Computed values

formula  space group  functional  remark  energy of mixing from Cs2SrMnBr6 and Cs2SrMnI6 in the Fm-3m structure [meV/atom]
tetragonal Cs2SrMnI4Br2  I4/mmm  GGA-PBEsol  doubtful: the cell and its end members may not have kept one structure  1.448